With r²SCAN, we obtain for hexagonal Co$_{3}$Ni$_{2}$Te (space group P6$_{3}$/m, hexagonal) a ΔH$_{f}$ of 0.01 eV per atom. Calculations on triclinic Li$_{3}$InO$_{3}$ (space group P1, triclinic) with HSE06 yield a calculated VBM–CBM gap of 4.80 eV. With r2SCAN+U, we obtain for monoclinic YNiF$_{5}$ (space group C2/c, monoclinic) a ρ of 4.03 g/cm^3 and an energy relative to the most stable decomposition products of 69 meV per atom. Calculations on CaB2 (space group P6/mmm) (face: (0 0 1)) with r2SCAN+rVV10 (remark: with most of the surface rearranged) yield an average surface energy of the equilibrium crystal shape of 1.15 J m⁻², an area fraction of the dominant facet family in the Wulff shape of 63 %, a particle flatness (Wulff model) of 1, a degree of elongation of the equilibrium particle shape of 1.54, an equilibrium morphology sphericity of 0.93 and a 5 nm particle formation energy of -0.113 eV per atom. Calculations on a rhombohedral Ru$_{3}$IrZnGa$_{3}$(11$\bar{2}$0) slab (space group R$\bar{3}$m, rhombohedral) with r²SCAN (remark: on the RuIrZnGa side of (11−20), nearest to Ir and Ru) yield a r2SCAN activation energy for H$_{2}$O dissociation from the gas phase of 0.22 eV, an activation barrier E$_{a}$ for H$_{2}$O(ads) dissociation calculated with the r2SCAN functional of 0.72 eV and a r2SCAN TS energy for H$_{2}$O dissociation relative to the gas-phase molecule and clean surface of 0.22 eV. Calculations on monoclinic Sn$_{2}$Te$_{5}$ (space group C2/m, monoclinic) with r2SCAN+rVV10 yield an energy to create one tellurium vacancy on a crystal facet of 0.69 eV. With r²SCAN, we obtain for orthorhombic Pb$_{12}$Ti$_{11}$TcO$_{35}$F (space group Fmm2, orthorhombic) a V/N of 13.4 Å³ per atom. Calculations on a rhombohedral Sr$_{3}$Lu$_{4}$O$_{9}$(01$\bar{1}$2) slab (space group R3, rhombohedral) with r²SCAN yield a surface energy per unit area of 1.09 J m⁻².